Calculated properties

NbAlW₁₀ intermetallic (P1̄, No. 2); PET-MAD-S 1.6 (machine-learned potential) (remark: without LO-TO splitting); highest optical phonon frequency at Γ 301 cm-1
Sn₂SiGe₂ (R3m, No. 160), at 6 GPa; r2SCAN meta-GGA; electronic DOS in a window of about ±0.2 eV centered on the Fermi energy 0.101 states/eV per atom
HgCdSTe (Pmm2, No. 25), +1.6% biaxial strain parallel to (001), zero out-of-plane strain; r²SCAN+rVV10; E_strain 5.156 meV/atom; half-trace of the in-plane stress tensor (compression negative) 1.682 GPa
MoWAl (Fmm2); GGA-PBEsol; volume per atom 15.3 Å³/atom
In₅N₂PAs₂ (R3m, No. 160), biaxially strained by +0.8% in the (0001) plane; PET-OMAD-S (machine-learned potential); E_strain 1.147 meV/atom; half-trace of the in-plane stress tensor (compression negative) 1.025 GPa
ZrS₃ (zirconium sulfide) (P2₁/m, No. 11), +3% axial strain in the [010] direction; DFT-LDA; volume per atom 19.7 Å³/atom
La₆InSn₃ intermetallic (Pmm2, No. 25); GGA-PBEsol (remark: without LO-TO splitting); highest optical phonon frequency at Γ 156 cm-1
RbKPdBr₄ (rubidium potassium palladium bromide) (Pmmm, No. 47), [001]–[100] shear strain: +3.38%; PET-OMAD-S+D3(BJ) (machine-learned potential); E_strain 1.204 meV/atom; σ_shear 0.351 GPa
SnSiGe₂ (C2/m, No. 12); PET-OMAD-S (machine-learned potential); lowest zone-centre optic mode frequency (negative when imaginary) 41.46 cm-1
Cs₂AlGaF₈ (cesium aluminum gallium fluoride) (I4/mmm, No. 139); r²SCAN+D4; ΔH_f -3.35 eV atom⁻¹
RuCu2Ag (P3m1); TASK; electronic DOS in a window of about ±0.2 eV centered on the Fermi energy 0.714 states/eV per atom; avg. Fermi velocity v_F 4.788 10⁵ m/s
Ca₂In₃GaTe₈ (calcium indium gallium telluride) (Pm, No. 6), biaxially strained by +3.6% in the (010) plane; HSEsol (remark: without LO-TO splitting); highest optical phonon frequency at Γ 214 cm-1
TaCuGe (tantalum copper germanide) (P4/nmm, No. 129); SevenNet-l3i5 (machine-learned potential); lowest zone-centre optic mode frequency (negative when imaginary) 53.05 cm-1
Li₂SOH₂ (Pmn2₁, No. 31); HSE06 hybrid DFT (remark: without LO-TO splitting); highest optical phonon frequency at Γ 3785 cm-1
ZnMgC₄N₄S₄ (I4̄, No. 82); r2SCAN meta-GGA (remark: without LO-TO splitting); highest optical phonon frequency at Γ 2215 cm-1
InAlP₂ (indium aluminum phosphide) (I4̄2d, No. 122), biaxially strained by -3% in the (001) plane; GGA-PBEsol (remark: without LO-TO splitting); highest optical phonon frequency at Γ 459 cm-1
Ti2Ni3Al (P4/mmm); r2SCAN meta-GGA; elastic constant C33 226.3 GPa; elastic constant C44 74.47 GPa; isotropic Poisson ratio (VRH) 0.392
Ba2LaBiO6 (C2/m), -1.5% uniaxial strain along [010]; GGA-PBEsol; E_strain 1.530 meV/atom; stress along the uniaxial loading direction (positive for tension) -1.957 GPa
Sc₃Y₂GaN₆ (scandium yttrium gallium nitride) (P6̄m2, No. 187); HISS; theoretical lowest direct band-gap energy E_dir 2.949 eV
CrB-type ScSi (Cmcm, No. 63), -3% axial strain in the [010] direction; HISS; lowest zone-centre optic mode frequency (negative when imaginary) 207.1 cm-1
YP₅ (yttrium phosphide) (P2₁/m, No. 11), +1.6% axial strain in the [010] direction; HSE06 hybrid DFT; theoretical band gap 0.70 eV
Ca₂SrNSb (P4/mmm, No. 123); HSE06 hybrid DFT; theoretical band gap 0.94 eV
Ga₅As₄Sb (I4̄m2, No. 119), in the In₅As₄Sb lattice; PET-MAD-S 1.6 (machine-learned potential) (remark: without LO-TO splitting); highest optical phonon frequency at Γ 222 cm-1
MnNi₇ intermetallic (Fm3̄m, No. 225), biaxially strained by -1.5% in the (001) plane; GGA-PBEsol; lowest zone-centre optic mode frequency (negative when imaginary) 139.5 cm-1